PBEsol gives ordered InAl0.75Ga0.25O3 (space group #2) a bulk modulus of 204 GPa.